## HfTi2Zn3 in P4/mmm
vdW-DF3-opt2 results
volume per atom: 16 A^3/atom